Computed values

SiC3O8 (space group C2, no. 5)
functional: BLYP
remark: doubtful: it includes the strain energy of another functional's geometry
formation energy from the elements: -1.26 eV per atom

Mg2CdSnO4 (space group P4mm)
functional: MACE-MPA-0 (machine-learned potential)
formation energy from the elements: -1.76 eV per atom

Pb2SnSeTe2 (space group Imm2, no. 44)
functional: GGA-PBEsol
remark: doubtful: it includes the strain energy of another functional's geometry
formation energy from the elements: -0.36 eV per atom

ordered Sn1.5Ge1.5N4 (space group Pm, no. 6)
functional: SevenNet-l3i5+D3(BJ) (machine-learned potential)
formation energy from the elements: 0.04 eV per atom